First-principles data

crystal, system, functional, remark, result
gaseous ZrF4, -, ωB97X-D3(BJ), -, dipole moment μ 0.01 D
"a 3-atom W cluster on bare TiN(111), ending in Ti", "lowest form found, unreacted with the surface", PBEsol, the same calculation in r2SCAN+rVV10 missed its lab check; includes a change of the slab's own moment; the program warned about an electronic state; the slab's magnetism may be an artefact, Eb/n relative to isolated adatoms (positive = attractive) 1.10 eV; detachment energy of one atom to an isolated adatom 1.56 eV